* diamond (carbon), scandium at a substitutional site (ScC), defect charge of +1: PBEsol (partly with r²SCAN force constants) + T-matrix (remark: not checked against measurements; rough, as its electronic state depends on the k-points; rough, as it relaxed to another structure than r2SCAN's; that move may be an artifact of one k-point; rough, as its distortion may be an artifact of one k-point) frequency of resonant phonon scattering 5.4 THz
* 3C-silicon carbide, potassium at the silicon position (KSi), charge state +1, 2 unpaired electrons: HSE06 (partly with r²SCAN force constants) + T-matrix (remark: not checked against measurements; the defect's scattering is probably a little low; a weak resonance can come from the cell's size; leaves out scattering by the defect's spin or reorientation) frequency of resonant phonon scattering 4.6 THz
* zinc-blende gallium arsenide (F-43m), lanthanum at the gallium position (LaGa), neutral, La relaxed off-center: HSE06 (partly with r²SCAN force constants) + T-matrix (remark: not checked against measurements; from a small supercell, whose images affect the defect strongly; rough, as an atom is too loosely held to be harmonic) frequency of resonant phonon scattering 0.72 THz
* α-alumina (R-3c), fluorine at the oxygen position (FO), charge state -1, F relaxed off-center, resembling an interstitial–vacancy pair: HSE06 (partly with r²SCAN force constants) + T-matrix (remark: not checked against measurements; the defect's scattering is probably a little low; a weak resonance can come from the cell's size) frequency of resonant phonon scattering 2.9 THz
* beta-silicon nitride, zinc at the silicon position (ZnSi), defect charge of -2: PBEsol (partly with r²SCAN force constants) + T-matrix (remark: not checked against measurements; the defect's scattering is probably a little low; a weak resonance can come from the cell's size; this method makes the pure crystal's conductivity far too high) frequency of resonant phonon scattering 4.6 THz
* c-silicon, ruthenium at a substitutional site (RuSi), zero net charge: r²SCAN + T-matrix (remark: not checked against measurements) frequency of resonant phonon scattering 2.9 THz
* wurtzite gallium nitride (P6₃mc), erbium at the gallium position (ErGa), zero net charge: r²SCAN + T-matrix (remark: not checked against measurements) frequency of resonant phonon scattering 2.6 THz
* BN (F-43m), Si on B's site, charge +1: PBEsol (partly with r²SCAN force constants) + T-matrix (remark: not checked against measurements; the defect's scattering is probably a little low; a weak resonance can come from the cell's size) frequency of resonant phonon scattering 12 THz